Calculated properties

## barium-doped Hf0.75Zr0.25O2 in the polar Pca2_1 phase, Ba on 6.25% of cation sites with compensating V_O on 3.12% of O sites, stress-free, one quasi-random Hf23Zr7Ba2O62 cell
DFT-r2SCAN results
mean static relative permittivity at constant strain: 23.2
low-frequency dielectric constant along [100], the long axis, at constant strain: 21.3
ε_b at fixed strain (static): 23.4
static k value along the polar c axis at fixed strain: 25.0

## calcium-doped Hf0.75Zr0.25O2 in the polar Pca2_1 phase, Ca on 6.25% of cation sites with compensating V_O on 3.12% of O sites, stress-free, one quasi-random Hf23Zr7Ca2O62 cell
DFT-PBEsol results
mean static relative permittivity at constant strain: 22.8
low-frequency dielectric constant along [100], the long axis, at constant strain: 20.4
ε_b at fixed strain (static): 23.9
static k value along the polar c axis at fixed strain: 24.2

## BaTiO3 (perovskite, 8 f.u.) with Gd-for-Ba substitution (×2) and Ba vacancy (×1), lowest arrangement found, stress-free, space group P4mm, pseudocubic axes a ≤ b ≤ c, single domain at 0 K and fixed strain
DFT-PBEsol results
remark: the same calculation in r2SCAN+rVV10 missed its lab check; functionals give different forms of the perovskite cell; the cell is polar, so this may be a frozen ferroelectric's response
average static dielectric constant: 45.1
static dielectric constant along a: 58.9
b-axis static k value: 58.9
c-axis static dielectric constant: 17.4

## polar orthorhombic (Pca21) Hf0.5Zr0.5O2 with uncompensated vacancies on 3.12% of the O sites, (001) film at -2% biaxial strain, one quasi-random Hf16Zr16O62 cell
DFT-PBEsol results
remark: not checked against measurements
mean static relative permittivity at constant strain: 22.7
static dielectric constant perpendicular to the film plane at constant strain: 23.7
orientationally averaged ε_∞: 5.81
low-frequency dielectric constant along [100], the long axis, at constant strain: 20.2
ε_b at fixed strain (static): 24.3
static k value along the polar c axis at fixed strain: 23.7

## polar Pca2₁ phase of ZrO2 with 6.25 cat.% Y and 6.25 cat.% V, stress-free, one quasi-random Zr28Y2V2O64 cell
DFT-PBEsol results
remark: linear only in small fields
mean static relative permittivity at constant strain: 34.5
low-frequency dielectric constant along [100], the long axis, at constant strain: 34.4
ε_b at fixed strain (static): 31.7
static k value along the polar c axis at fixed strain: 37.4

## P42/nmc tetragonal ZrO2, Ca on 6.25% of cation sites, compensating O vacancies on 3.12% of O sites, clamped to the polar phase's (111) plane at 0% biaxial strain, in its own lowest orientation, one quasi-random Zr30Ca2O62 cell
DFT-r2SCAN results
remark: the same calculation in r2SCAN+rVV10 missed its lab check; the tetragonal cell is distorted, and is tetragonal only on average
mean static relative permittivity at constant strain: 44.8
static relative permittivity perpendicular to the film plane, strain held fixed, 4-fold axis inclined about 55° to the normal: 38.7
smallest principal component of the clamped static dielectric tensor: 23.3
middle principal static relative permittivity at fixed strain: 40.2
maximum principal static dielectric constant, strain-clamped: 70.9

## polar orthorhombic (Pca21) HfO2 with Sr on 6.25% of the cation sites and Nb on 12.5% of the cation sites, stress-free, one quasi-random Hf26Nb4Sr2O64 cell
DFT (LDA) results
mean static relative permittivity at constant strain: 24.6
low-frequency dielectric constant along [100], the long axis, at constant strain: 21.3
ε_b at fixed strain (static): 28.3
static k value along the polar c axis at fixed strain: 24.2

## monoclinic (P21/c) ZrO2 with Al on 12.5% of the cation sites and compensating vacancies on 3.12% of the O sites, clamped to the polar phase's (001) plane at 0% biaxial strain, in its own lowest orientation, one quasi-random Zr28Al4O62 cell
DFT-PBEsol results
remark: not checked against measurements
mean static relative permittivity at constant strain: 20.0
clamped static out-of-plane κ for the long axis along the film normal and the 2-fold axis in the film plane: 17.1
orientationally averaged ε_∞: 5.08
smallest principal component of the clamped static dielectric tensor: 17.1
middle principal static relative permittivity at fixed strain: 21.2
maximum principal static dielectric constant, strain-clamped: 21.7

## (111) CaTiO3/CaHfO3 perovskite SL, 3 and 1 cation planes in turn, stress-free, space group P21/c, pseudocubic axes a ≤ b ≤ c, single domain at 0 K and fixed strain
DFT (LDA) results
remark: the same calculation in r2SCAN+rVV10 missed its lab check; r2SCAN+rVV10 overestimates undoped CaTiO3's permittivity
average static dielectric constant: 86.1
out-of-plane ε_s: 76.9
static dielectric constant along a: 84.2
b-axis static k value: 87.0
c-axis static dielectric constant: 87.0

## polar Pca2₁ phase of Hf0.5Zr0.5O2 with 3.12 cat.% Mg and 6.25 cat.% Ta, stress-free, one quasi-random Zr15Hf14Ta2MgO64 cell
DFT-PBEsol results
mean static relative permittivity at constant strain: 24.7
low-frequency dielectric constant along [100], the long axis, at constant strain: 21.6
ε_b at fixed strain (static): 27.3
static k value along the polar c axis at fixed strain: 25.1

## Ruddlesden-Popper Sr5Ti4O13 with 1 La_Sr + 1 Al_Ti in a supercell of 2 formula units, lowest arrangement found, stress-free, space group C2, the ideal Ruddlesden-Popper cell's axes a ≤ b, single domain at 0 K and fixed strain
r²SCAN+rVV10 with PBEsol's Born charges and ε∞ results
remark: this method missed its lab check; functionals disagree on whether it's polar; the cell is polar, so this may be a frozen ferroelectric's response
average static dielectric constant: 124
static dielectric constant along a: 221
b-axis static k value: 117
c-axis static dielectric constant: 34.7

## t-phase Hf0.5Zr0.5O2 (P42/nmc) doped with 6.25% Sc (cation-site basis) and 3.12% Cl (anion-site basis), stress-free, one quasi-random Hf15Zr15Sc2O62Cl2 cell
DFT-PBEsol results
remark: the same calculation in r2SCAN+rVV10 missed its lab check; the tetragonal cell is distorted, and is tetragonal only on average
mean static relative permittivity at constant strain: 31.9
smallest principal component of the clamped static dielectric tensor: 22.2
middle principal static relative permittivity at fixed strain: 35.4
maximum principal static dielectric constant, strain-clamped: 38.1